crystal & symmetry & method & result \\
\hline
CsMgAsO4 & P21/c & r2SCAN meta-GGA & magnetic moment 0.00 μB per atom \\
Rb$_2$GaH$_3$ & R3m & r2SCAN meta-GGA & magnetic moment 0.00 μB per atom \\
KNi$_2$P$_2$ & P4/mmm & r2SCAN+rVV10 & formation enthalpy -0.47 eV/atom \\
MgAg$_4$Al$_3$ & Im$\bar{3}$m & r2SCAN meta-GGA & formation enthalpy -0.04 eV/atom \\
YZrFe$_4$ & F$\bar{4}$3m & r2SCAN meta-GGA & magnetic moment 1.16 μB per atom \\
Pb$_5$O$_4$S & P4/nmm & HSE06 hybrid DFT & theoretical E$_{gap}$ 1.83 eV \\
Zr6GeSb2 & P-62m & GGA-PBE & formation enthalpy -0.71 eV/atom \\
CdRhO$_3$ & R$\bar{3}$ & r2SCAN meta-GGA & theoretical density 7.23 g cm⁻³; signed distance to the hull of all other phases (positive above) 73 meV per atom; cohesive energy 4.01 eV/atom; N(E$_F$) 0.38 per eV per atom \\